DFT results

Compound	Symmetry	Theory	Calculated band gap Eg [eV]
Ca(NH₂)₂	I4₁/amd	HSE06	4.17
K3Au3Sb2	R-3m	HSE06	1.39